First-principles data

Calculations on rhombohedral Ge$_{2}$ZrSnO$_{6}$ (R3m, #160) (+2% biaxial strain parallel to (10$\bar{1}$0)) with LAK (remark: doubtful) yield a hole effective mass (harmonic mean over directions) of 2.256 m_0.

With GFN1-xTB (tight binding), we obtain for hexagonal MoSSe (P$\bar{6}$m2, #187) (shear strain of +2.25% between the [11$\bar{2}$0] and [1$\bar{1}$00] directions) (remark: doubtful) a hole effective mass (harmonic mean over directions) of 1.465 m_0.

Calculations on tetragonal ScSi$_{2}$NbO$_{8}$ (I$\bar{4}$m2, #119) (+3.6% biaxial strain parallel to (001)) with DFT-PBEsol yield a hole effective mass (harmonic mean over directions) of 2.152 m_0, a strain energy per atom of 27.76 meV atom⁻¹ and an average in-plane normal stress (+ tensile, − compressive) of 11.15 GPa.

Calculations on cubic ordered Ba$_{0.25}$Sr$_{0.75}$F$_{2}$ (Pm$\bar{3}$m, #221) with GLLB-SC yield a hole effective mass (harmonic mean over directions) of 1.384 m_0.

With DFT (LDA), we obtain for monoclinic ordered Sn$_{0.5}$Si$_{0.5}$O$_{2}$ (C2/m, #12) (remark: doubtful) a hole effective mass (harmonic mean over directions) of 2.455 m_0.

Calculations on rhombohedral PbGeSTe (R3m, #160) with DFT-PBEsol yield a hole effective mass (harmonic mean over directions) of 0.119 m_0.

Calculations on HfSiO4 (Cmmm) with RPBE+U yield a hole effective mass (harmonic mean over directions) of 1.849 m_0.

Calculations on rhombohedral Li$_{2}$NbBiO$_{6}$ (R3, #146) (-1% biaxial strain parallel to (0001)) with DFT-PBEsol yield a hole effective mass (harmonic mean over directions) of 2.094 m_0, a strain energy per atom of 2.089 meV atom⁻¹ and an average in-plane normal stress (+ tensile, − compressive) of -2.450 GPa.

Calculations on trigonal ordered Sc$_{0.25}$Al$_{0.75}$N (P3m1, #156) with DFT (LDA) yield a hole effective mass (harmonic mean over directions) of 1.333 m_0.

With DFT-PBE, we obtain for CdZn3STe3 (Pm) a hole effective mass (harmonic mean over directions) of 0.220 m_0.

With DFT-r2SCAN, we obtain for trigonal In$_{3}$GaAl$_{2}$N$_{6}$ (P3m1, #156) a hole effective mass (harmonic mean over directions) of 0.460 m_0.

With PBE+D3(BJ), we obtain for orthorhombic ordered W$_{0.75}$Mo$_{0.25}$Se$_{2}$ (Imm2, #44) (-4.5% biaxial strain parallel to (010)) a hole effective mass (harmonic mean over directions) of 0.618 m_0, a strain energy per atom of 64.33 meV atom⁻¹ and an average in-plane normal stress (+ tensile, − compressive) of -12.42 GPa.